Within ωB97M-V/SMD//B3LYP-D4, the first transition state in the aqueous cleavage of the Si-O bond of Si(CH3)(OH)2-OSiH3 (a cluster model of a low-k organosilicate) by F⁻ (3 further explicit waters, etchant at 1 mol/L, associative path; at this point: Si-F forms) is found to have a Si-O Wiberg bond order (bond to the leaving group) of 0.60, an intrinsic atomic orbital charge on the central Si of 1.81 e, an intrinsic atomic orbital charge on the leaving O of -1.02 e and a Si-F Wiberg bond order (forming bond) of 0.18.

the gas-phase dissociation Cr(CO)3⁻ → Cr(CO)2⁻ + CO was studied in ωB97M-V//ωB97X-D3(BJ) (remark: not checked against measurements; a ground state's spin is unsure; spin-contaminated), where its dissociation energy at 0 K equals 1.46 eV.

the fcc Cu(111) / ~15 Å melt-quenched TiN / fcc Cu(111) junction (minimum-energy sample among 3 small ones, layers listed bottom up, close-packed directions aligned, leads in twin orientation) was studied in r2SCAN + Landauer transport (remark: this method missed its lab check on sharp joins of pure metals; a learned potential made the glass; the film is partly ordered), where its specific resistance equals 4.85 fΩ m², its mean electron reflection probability equals 84.4 % and its Landauer conductance per area equals 0.1741 ×10¹⁵ S/m².

the gas-phase dissociative ionization e⁻ + AlBr3(NCMe) → AlBr3⁺ + MeCN + 2 e⁻ (NCMe: acetonitrile) was studied in r2SCAN-D4//ωB97X-D3(BJ) (remark: not checked against measurements), where its thermochemical threshold energy at 0 K equals 11.46 eV.

gaseous Fe(allyl)2⁻ (quartet, anion of: bis(allyl)iron) was studied in PBE0-D3(BJ)//ωB97X-D3(BJ) (remark: a ground state's spin is unsure), where its electronic energy of the doublet relative to the quartet equals 0.26 eV.

Within hybrid DFT (HSE06), oxygen vacancy near the SiO2/GaN(1-100) interface (depth 5.4 Å in a-SiO2 from interface 2, 2-fold Si-coordinated site, E_F = E_V(GaN), O2 molecule as reference) (remark: one site in one model; not checked against measurements) is found to have a formation energy (charge +2) of 4.02 eV, a formation energy (charge +1) of 5.14 eV and a formation energy (charge 0) of 5.39 eV.

A surface N atom (bonded to 4 Ta, and to Al of the adsorbate; 0.3 Å above the adsorbate-free surface's top heavy atom) beside intact adsorbed AlCl3 on adsorbate-free cubic-phase TaN(100) with structural distortion (θ = 0.65 nm⁻²) was studied in RPBE ΔSCF on r2SCAN+rVV10 geometries (remark: its lab check passed, but had no case like this; the thin slab distorts; the surface is metastable, as it has a lower form; the slab is probably too thin, so it may be 0.4 eV off), where its core-level N 1s binding energy (from the Fermi level, calibrated to one measured line) equals 397.76 eV and its core-level N 1s binding-energy shift (relative to the substrate's own line) equals -0.69 eV.

An ordered monolayer of the carboxylic acid C13H10O2 (R-COOH → RCOO* + ½ H2, R = biphenyl-4-yl) on bare W(110) substrate (coverage 4.04 molecules nm⁻², 2 per surface cell) was studied in rev-vdW-DF2 (remark: not checked against measurements), where its reaction energy per molecule (from the uncoated surface and the gas, negative if favourable) equals -2.79 eV, its reaction energy per area (from the uncoated surface and the gas, negative if favourable) equals -11.3 eV/nm² and its work function of the uncoated surface equals 5.07 eV.

Within HSE06 on r2SCAN geometries, the P6₃mc phase of ZnO with 2.08% of its zinc atoms replaced by germanium (8.8×10²⁰ cm⁻³) (periodically repeated neutral dopants, lattice constants fixed at the undoped r2SCAN values, no SOC) (remark: not checked against measurements) is found to have a shift of the valence band edge on doping (aligned at the host's cores) of -0.034 eV, a spectral weight kept by the valence band edge of 90 %, a share of the valence band edge on Ge of 0.0 %, a shift of the conduction band edge on doping (aligned at the host's cores) of -0.310 eV, a spectral weight kept by the conduction band edge of 96 % and a share of the conduction band edge on Ge of 2.9 %.

Within DFT (r2SCAN), a vacancy of Hf next to a vacancy of O in HfZrO4 (space group Pc) (polar orthorhombic phase, Hf and Zr in alternate (001) planes, charge -2, on the O site with 2 Hf at 2.04 to 2.13 Å and 1 Zr at 2.17 Å) is found to have a Bader charge of Zr (one atom 3.0 Å from the defect's centre) of 2.63 e, a Bader charge of Hf (one atom 3.1 Å from the defect's centre) of 2.60 e, a Bader charge of O (mean over 2 atoms 3.1 Å from the defect's centre) of -1.30 e, a Bader charge of O (one atom 3.2 Å from the defect's centre) of -1.37 e, a Bader charge of O (mean over 2 atoms 3.4 Å from the defect's centre, the lower in value of 2 sorts there) of -1.35 e and a Bader charge of O (one atom 3.4 Å from the defect's centre, the higher in value of 2 sorts there) of -1.27 e.

An O atom (in C2H6AlO3; bonded to C and O; accepting an H bond from O) of the adsorbed product of the step O-AlMe2* + O3 → O-AlMe(CH2-OOOH)* (earlier: AlMe3 monomer binds at O-H and loses Me as CH4) on hydroxyl-covered (0001) face of alpha-Al2O3 bearing 15.3 bridged OH groups per square nanometre (θ = 0.73 nm⁻²) was studied in r2SCAN+rVV10 (remark: the product may have lower forms), where its bond length O-C equals 1.44 Å, its bond length O-O equals 1.47 Å, its hydrogen-bond length from H to its acceptor (accepted from O) equals 1.88 Å and its height above the adsorbate-free surface's top heavy atom equals 2.7 Å.

a perovskite cell of 4 SrTiO3 units with 1 of its strontium atoms replaced by barium ((001) film at -2% biaxial strain, space group Cmm2, pseudocubic axes a ≤ b) was studied in DFT (LDA) (remark: not checked against measurements; for one orientation of the dopants), where its lattice constant a equals 3.802 Å, its lattice constant b equals 3.802 Å, its lattice constant c equals 3.962 Å, its volume per formula unit equals 57.26 Å³ and its mean bond angle at the anions that join octahedra equals 171.8 degrees.

One H atom captured by the Al monovacancy in hexagonal AlNTi2 (space group No. 194) was studied in PBEsol on rescaled r2SCAN geometries (remark: not checked against measurements), where its log10 of the vacancies per host atom needed to trap half of the H (100 °C) equals -15.1, its log10 of the vacancies per host atom needed to trap half of the H (400 °C) equals -8.5 and its log10 of the vacancies per host atom needed to trap half of the H (800 °C) equals -5.4.

Within r2SCAN+rVV10, perovskite SrTiO3:La,Al (1 La_Sr + 1 Al_Ti per 4 f.u.) (lowest arrangement found, (001) film clamped to the lattice of SrMoO3, space group P1, pseudocubic axes a ≤ b) (remark: this method missed its lab check; for one orientation of the dopants; the cell is polar, so this may be a frozen ferroelectric's response; r2SCAN+rVV10 missed a lab check of how strain shifts anatase's soft mode; omits the quantum motion that keeps real SrTiO3 non-polar) is found to have a soft-mode frequency along a of 41 cm-1, a soft-mode frequency along b of 85 cm-1, a soft-mode frequency along c of 137 cm-1, a soft-mode share of the ionic permittivity along a of 0.25, a soft-mode share of the ionic permittivity along b of 0.20 and a soft-mode share of the ionic permittivity along c of 0.19.

An H atom (neighbours Ga at 1.67 Å (which has 4 O), Zn at 1.68 Å (4 O); nearest O at 2.42 and 2.63 Å) at interstitial H (charge -1; as H on metal; nearest metals Ga at 1.7 Å, Zn at 1.7 Å, In at 3.0 Å, Ga at 3.0 Å and In at 3.2 Å) in a-In–Ga–Zn–O with cation ratio In:Ga:Zn = 2:2:1 was studied in HSE06 on r2SCAN geometries (remark: such values missed their lab check, which had only other elements; a learned potential made the glass; usually not the lowest form at this charge; includes a lasting rearrangement of the glass), where its quadrupole coupling C_Q of ²H equals 0.065 MHz and its field-gradient asymmetry η equals 0.52.

the gas-phase reaction SbMe2(tBu) → SbMe2 + tBu was studied in PBE0-D3(BJ), where its bond dissociation enthalpy at 298 K equals 200.6 kJ/mol and its reaction entropy at 298 K and 1 bar equals 196 J/(mol K).

CaTiO3 (perovskite) ((001)-oriented film under -3% biaxial strain, space group Pm) was studied in DD-PBE0 on r2SCAN+rVV10 geometries (remark: not checked against measurements), where its calculated band gap equals 4.29 eV.

interstitial H near the interface of Si3N4 on the polar faces of Al0.25Ga0.75N (1.7 Å into the amorphous Si3N4 from interface 1, the metal face, (0001), of Al0.25Ga0.75N against Si3N4, bonded to 1 N at charge +1, bonded to 1 Ga at charge -1) was studied in hybrid DFT (HSE06) (remark: one site in one model; a metastable level; the defect moves or rebonds away from this site; the H stays a proton, with its electrons on the stack's own atoms; this method missed its lab check; includes rebonding), where its vertical level above valence band of Al0.25Ga0.75N (charge 0 to +1) equals 1.29 eV, its relaxation energy after the vertical transition (charge 0 to +1) equals 2.25 eV and its mass-weighted displacement ΔQ between the charge states (+1/0) equals 6.1 amu^½ Å.

Within DFT (r2SCAN), a Ga atom (bonded to 4 O; 3.03 Å from the defect) at interstitial H (charge -1; as H on metal; nearest metals Ga at 1.6 Å, In at 2.4 Å, Zn at 2.9 Å, Ga at 2.9 Å and Ga at 3.0 Å) in a-In–Ga–Zn–O with cation ratio In:Ga:Zn = 1:3:6 (remark: not checked against measurements; a learned potential made the glass; usually not the lowest form at this charge; without the cell's charged background, about 0.2 eV higher per unit of positive charge; with the core hole its sign may differ) is found to have an initial-state Ga 1s binding-energy shift (relative to its element's mean in the defect-free film) of -0.12 eV and an initial-state Ga 1s binding-energy shift (relative to the same atom without the defect) of -0.09 eV.

rutile-structured TiO2 with Ti-site co-substitution of 1 Mg and 1 W per 8-f.u. supercell (most stable arrangement identified, P1 cell fully relaxed at 0 GPa) was studied in r2SCAN+rVV10 (remark: not checked against measurements), where its share of O in the valence band edge equals 0.98, its share of Ti in the conduction band edge equals 0.75, its share of W in the conduction band edge equals 0.18 and its share of O in the conduction band edge equals 0.07.

A freestanding 0.6-nm-diameter nanowire oriented along the [100] direction of cubic cobalt disilicide (space group No. 225) (12-atom Co4Si8 repeat unit) was studied in DFT (r2SCAN) (remark: partly reconstructed from the ideal cut; magnetic here, unlike the bulk, perhaps spuriously), where its largest atomic magnetic moment equals 1.08 μB, its lowest atomic magnetic moment (negative if opposed to the largest) equals -0.03 μB and its net sum of the atomic magnetic moments (per 12-atom cell) equals 1.81 μB.

Within r2SCAN+rVV10//rev-vdW-DF2, SiSiSi on Ru(0001) (remark: the same calculation in rev-vdW-DF2 missed its lab check; an adsorbate's atoms are at most weakly bonded to each other; some starts fell apart, so it may be short-lived) is found to have a formation energy (against SiH4(g) and H2(g)) of -3.58 eV.

Within harmonic transition-state theory on RPBE//rev-vdW-DF2, the reaction Ti(CH3)Cl3* + SiH3* → Ti(CH3)Cl2* + SiH3Cl* on Si-terminated C49-TiSi2(021) (axes a < c < b) (remark: the barrier may be too low, as DFT didn't follow the whole path; DFT didn't follow the whole path) is found to have a log10 of the forward rate constant in s⁻¹ (200 °C, per site at unit coverages) of -8.6, a log10 of the forward rate constant in s⁻¹ (300 °C, per site at unit coverages) of -5.3 and a log10 of the forward rate constant in s⁻¹ (400 °C, per site at unit coverages) of -2.9.

Within B2GP-PLYP-D3(BJ)//ωB97X-D3(BJ), the MoOBr2 + O channel of gas-phase MoO2Br2 dissociation (remark: not checked against measurements) is found to have a bond dissociation energy at 0 K of 6.41 eV.